Simulation summary

* 4-atom Pt cluster on TiN(111) capped by 1 ML NH occupying the N sites of the following layer, most stable cluster geometry obtained, surface reaction not included: RPBE (remark: the same calculation in r2SCAN+rVV10 missed its lab check; rests on an intact structure that is metastable against reacting with the surface; an idealized termination) average adatom–adatom binding energy per atom of the cluster, isolated-adatom reference (positive = attractive) 1.29 eV, energy required to detach a single atom from the cluster onto the bare surface as an isolated adatom 1.20 eV, formation energy per atom relative to the bulk metal 2.10 eV, E_bind per atom, free-atom reference (positive = stable) 2.73 eV, ΔE of fission into supported clusters of size 2 and 2 1.83 eV
* a 5-atom Ru cluster on W(110), lowest form found, unreacted with the surface: r²SCAN+rVV10 (remark: this method missed its lab check) average adatom–adatom binding energy per atom of the cluster, isolated-adatom reference (positive = attractive) 0.04 eV, energy required to detach a single atom from the cluster onto the bare surface as an isolated adatom 0.03 eV, formation energy per atom relative to the bulk metal 0.02 eV, E_bind per atom, free-atom reference (positive = stable) 6.65 eV, ΔE of fission into supported clusters of size 3 and 2 0.27 eV
* Ni_2 cluster supported on a WS2 monolayer, most stable cluster geometry obtained, surface reaction not included: HSE06+D3(BJ)//r²SCAN+rVV10 (remark: the same calculation in r2SCAN+rVV10 missed its lab check; the program warned about an electronic state) average adatom–adatom binding energy per atom of the cluster, isolated-adatom reference (positive = attractive) 0.02 eV, energy required to detach a single atom from the cluster onto the bare surface as an isolated adatom 0.03 eV, E_bind per atom, free-atom reference (positive = stable) 2.22 eV
* Pt_3 cluster supported on a MoS2 monolayer, most stable cluster geometry obtained, surface reaction not included: r²SCAN+rVV10 (remark: this method missed its lab check) average adatom–adatom binding energy per atom of the cluster, isolated-adatom reference (positive = attractive) 0.55 eV, energy required to detach a single atom from the cluster onto the bare surface as an isolated adatom 1.33 eV, formation energy per atom relative to the bulk metal 2.45 eV, E_bind per atom, free-atom reference (positive = stable) 3.66 eV
* Ru_n cluster (n = 4) adsorbed on a 1T-phase SnS2 monolayer, most stable cluster geometry obtained, surface reaction not included: rev-vdW-DF2 (remark: the same calculation in r2SCAN+rVV10 missed its lab check; rests on an intact structure that is metastable against reacting with the surface; the flat form isn't level) average adatom–adatom binding energy per atom of the cluster, isolated-adatom reference (positive = attractive) 0.08 eV, formation energy per atom relative to the bulk metal 1.42 eV, E_bind per atom, free-atom reference (positive = stable) 5.74 eV
* Ir_5 cluster supported on a WSe2 monolayer, most stable cluster geometry obtained, surface reaction not included: r²SCAN+rVV10 (remark: this method missed its lab check) average adatom–adatom binding energy per atom of the cluster, isolated-adatom reference (positive = attractive) 1.90 eV, energy required to detach a single atom from the cluster onto the bare surface as an isolated adatom 3.33 eV, formation energy per atom relative to the bulk metal 3.14 eV, E_bind per atom, free-atom reference (positive = stable) 4.44 eV
* Rh_6 cluster on the clean AlN(10-10) surface, most stable cluster geometry obtained, surface reaction not included: HSE06+D3(BJ)//r²SCAN+rVV10 (remark: the same calculation in r2SCAN+rVV10 missed its lab check; a larger cell may hold a lower, longer shape; the flat form isn't level) average adatom–adatom binding energy per atom of the cluster, isolated-adatom reference (positive = attractive) 0.65 eV, E_bind per atom, free-atom reference (positive = stable) 3.84 eV, ΔE of fission into supported clusters of size 4 and 2 1.22 eV
* Cu_4 on the α-cristobalite SiO2(101) surface, surface F concentration 4.9 nm⁻², most stable cluster geometry obtained, surface reaction not included: r²SCAN+rVV10 (remark: this method missed its lab check) average adatom–adatom binding energy per atom of the cluster, isolated-adatom reference (positive = attractive) 1.69 eV, energy required to detach a single atom from the cluster onto the bare surface as an isolated adatom 2.67 eV, formation energy per atom relative to the bulk metal 2.22 eV, E_bind per atom, free-atom reference (positive = stable) 1.92 eV, ΔE of fission into supported clusters of size 2 and 2 1.82 eV
* Ti_3 cluster on the clean GaAs(110) surface, lowest-energy structure found, surface reactions included: PBEsol (remark: the same calculation in r2SCAN+rVV10 missed its lab check; an atom lies within the surface; it reacts with the surface, and a lower structure may well be missing) average adatom–adatom binding energy per atom of the cluster, isolated-adatom reference (positive = attractive) 1.06 eV, formation energy per atom relative to the bulk metal 0.32 eV, E_bind per atom, free-atom reference (positive = stable) 5.50 eV
* 3-atom Pt nucleus on an Ir(111) substrate, most stable cluster geometry obtained, surface reaction not included: PBEsol (remark: the same calculation in r2SCAN+rVV10 missed its lab check) average adatom–adatom binding energy per atom of the cluster, isolated-adatom reference (positive = attractive) 0.36 eV, energy required to detach a single atom from the cluster onto the bare surface as an isolated adatom 0.72 eV, formation energy per atom relative to the bulk metal 0.66 eV
* cluster of 6 Ti atoms on a 1L h-BN sheet, most stable cluster geometry obtained, surface reaction not included: HSE06+D3(BJ)//r²SCAN+rVV10 (remark: the same calculation in r2SCAN+rVV10 missed its lab check) average adatom–adatom binding energy per atom of the cluster, isolated-adatom reference (positive = attractive) 1.70 eV, E_bind per atom, free-atom reference (positive = stable) 2.37 eV, ΔE of fission into supported clusters of size 4 and 2 3.57 eV
* Au2 supported on 4H-SiC(0001) with one H bonded to every surface Si atom, lowest-energy structure found, surface reactions included: PBEsol (remark: the same calculation in r2SCAN+rVV10 missed its lab check; it reacts with the surface, and a lower structure may well be missing) average adatom–adatom binding energy per atom of the cluster, isolated-adatom reference (positive = attractive) 1.05 eV, formation energy per atom relative to the bulk metal 1.38 eV, E_bind per atom, free-atom reference (positive = stable) 2.36 eV
* a 3-atom Bi cluster on bare NiSi(010), in the setting Pnma, whose b is the shortest axis, lowest form found, including any reaction with the surface: RPBE (remark: the same calculation in r2SCAN+rVV10 missed its lab check; may include a change of the surface itself; it reacts with the surface, and a lower structure may well be missing; the thin slab distorts; the surface is metastable, as it has a lower form) average adatom–adatom binding energy per atom of the cluster, isolated-adatom reference (positive = attractive) -0.14 eV, E_bind per atom, free-atom reference (positive = stable) 2.81 eV
* 6-atom Ta nucleus on a Mo(110) substrate, most stable cluster geometry obtained, surface reaction not included: RPBE (remark: the same calculation in r2SCAN+rVV10 missed its lab check) average adatom–adatom binding energy per atom of the cluster, isolated-adatom reference (positive = attractive) 0.64 eV, energy required to detach a single atom from the cluster onto the bare surface as an isolated adatom 1.03 eV, formation energy per atom relative to the bulk metal 0.42 eV, E_bind per atom, free-atom reference (positive = stable) 7.05 eV, ΔE of fission into supported clusters of size 4 and 2 0.99 eV, ΔE of fission into supported clusters of size 3 and 3 1.21 eV
* 5-atom Pd nucleus on a Ru(0001) substrate, most stable cluster geometry obtained, surface reaction not included: RPBE (remark: the same calculation in r2SCAN+rVV10 missed its lab check) average adatom–adatom binding energy per atom of the cluster, isolated-adatom reference (positive = attractive) 0.19 eV, E_bind per atom, free-atom reference (positive = stable) 3.26 eV, ΔE of fission into supported clusters of size 3 and 2 0.42 eV
* 2-atom Rh cluster on β-Si3N4(0001) with 6.0 Si-H and 6.0 NH per nm², lowest-energy structure found, surface reactions included: PBEsol (remark: the same calculation in r2SCAN+rVV10 missed its lab check; it reacts with the surface, and a lower structure may well be missing) average adatom–adatom binding energy per atom of the cluster, isolated-adatom reference (positive = attractive) 0.89 eV, formation energy per atom relative to the bulk metal 2.03 eV, E_bind per atom, free-atom reference (positive = stable) 4.64 eV
* Al_5 cluster on the clean distorted cubic TaN(100) surface, most stable cluster geometry obtained, surface reaction not included: r²SCAN+rVV10 (remark: this method missed its lab check; a larger cell may hold a lower, longer shape; the slab's magnetism may be an artefact; a soft, vacancy-free slab, unlike the real crystal) average adatom–adatom binding energy per atom of the cluster, isolated-adatom reference (positive = attractive) 0.19 eV, formation energy per atom relative to the bulk metal 0.16 eV, E_bind per atom, free-atom reference (positive = stable) 3.57 eV, ΔE of fission into supported clusters of size 3 and 2 0.28 eV
* 3-atom Ir nucleus on a Cu(111) substrate, most stable cluster geometry obtained, surface reaction not included: RPBE (remark: the same calculation in r2SCAN+rVV10 missed its lab check) average adatom–adatom binding energy per atom of the cluster, isolated-adatom reference (positive = attractive) 1.01 eV, energy required to detach a single atom from the cluster onto the bare surface as an isolated adatom 1.65 eV, formation energy per atom relative to the bulk metal 1.93 eV, E_bind per atom, free-atom reference (positive = stable) 4.60 eV
* Ir_4 cluster on the clean GaN(10-10) surface, most stable cluster geometry obtained, surface reaction not included: rev-vdW-DF2 (remark: the same calculation in r2SCAN+rVV10 missed its lab check; a larger cell may hold a lower, longer shape; the flat form isn't level) average adatom–adatom binding energy per atom of the cluster, isolated-adatom reference (positive = attractive) 1.50 eV, energy required to detach a single atom from the cluster onto the bare surface as an isolated adatom 1.63 eV, formation energy per atom relative to the bulk metal 2.25 eV, E_bind per atom, free-atom reference (positive = stable) 5.46 eV, ΔE of fission into supported clusters of size 2 and 2 1.65 eV
* Pt_3 cluster on the clean ZrN(100) surface, most stable cluster geometry obtained, surface reaction not included: RPBE (remark: the same calculation in r2SCAN+rVV10 missed its lab check) average adatom–adatom binding energy per atom of the cluster, isolated-adatom reference (positive = attractive) 0.22 eV, formation energy per atom relative to the bulk metal 0.24 eV, E_bind per atom, free-atom reference (positive = stable) 4.59 eV
* cluster of 6 Cu atoms on Si(110) terminated by a single H on each top Si atom, most stable cluster geometry obtained, surface reaction not included: rev-vdW-DF2 (remark: the same calculation in r2SCAN+rVV10 missed its lab check; a larger cell may hold a lower, longer shape; rests on an intact structure that is metastable against reacting with the surface) average adatom–adatom binding energy per atom of the cluster, isolated-adatom reference (positive = attractive) 0.91 eV, energy required to detach a single atom from the cluster onto the bare surface as an isolated adatom 1.75 eV, formation energy per atom relative to the bulk metal 1.35 eV, E_bind per atom, free-atom reference (positive = stable) 2.25 eV, ΔE of fission into supported clusters of size 4 and 2 1.57 eV, ΔE of fission into supported clusters of size 3 and 3 2.15 eV
* 3-atom Mo nucleus on a Pt(111) substrate, most stable cluster geometry obtained, surface reaction not included: PBEsol (remark: the same calculation in r2SCAN+rVV10 missed its lab check) average adatom–adatom binding energy per atom of the cluster, isolated-adatom reference (positive = attractive) 0.56 eV, energy required to detach a single atom from the cluster onto the bare surface as an isolated adatom 1.22 eV, formation energy per atom relative to the bulk metal 1.12 eV, E_bind per atom, free-atom reference (positive = stable) 6.00 eV
* 5-atom Mo nucleus on a Rh(111) substrate, most stable cluster geometry obtained, surface reaction not included: r²SCAN+rVV10 (remark: this method missed its lab check; the slab's magnetism may be an artefact) average adatom–adatom binding energy per atom of the cluster, isolated-adatom reference (positive = attractive) 0.43 eV, formation energy per atom relative to the bulk metal 1.04 eV, E_bind per atom, free-atom reference (positive = stable) 4.95 eV, ΔE of fission into supported clusters of size 3 and 2 1.10 eV
* Ir_n cluster (n = 3) adsorbed on a 1T-phase PtSe2 monolayer, most stable cluster geometry obtained, surface reaction not included: r²SCAN+rVV10 (remark: this method missed its lab check; rests on an intact structure that is metastable against reacting with the surface) average adatom–adatom binding energy per atom of the cluster, isolated-adatom reference (positive = attractive) 1.31 eV, energy required to detach a single atom from the cluster onto the bare surface as an isolated adatom 2.41 eV, formation energy per atom relative to the bulk metal 3.39 eV, E_bind per atom, free-atom reference (positive = stable) 4.19 eV